Mo2O2ICl7 [P1], +1.5% biaxial strain in the (100) plane / TPSSh / calculated energy band gap: 1.2 eV
monoclinic ZrTeFI [Pm, monoclinic] / HSE06+D3 / calculated energy band gap: 1.5 eV
MgZr2Mo [P4/mmm], +1.5% uniaxial strain along [001] / SOGGA11 (remark: doubtful: it relaxed to a cell whose proportions differ from the given one's by over 8%) / calculated energy band gap: 0.0 eV
CoPd3 [Pmmn], spins 90° spiral / PBEsol / calculated energy band gap: 0.0 eV
tetragonal BaAl2HfO6 [P4/mmm, tetragonal] / evGW0@r2SCAN / calculated energy band gap: 3.8 eV
monoclinic Y2ScAlN4 [C2/m, monoclinic] / HSE06 / calculated energy band gap: 1.3 eV
tetragonal CsK2AsO4 [I-42m, tetragonal] / r2SCANh / calculated energy band gap: 5.0 eV
tetragonal Ru3Co2 [I4/mmm, tetragonal], +2.4% uniaxial deformation along [001] / HSE06 / calculated energy band gap: 0.0 eV